DFT-LDA gives the (1 1 0) facet of intermetallic VRuCoGa [No. 216] (4.1 Å thin film) an electron work function of 4.9 eV.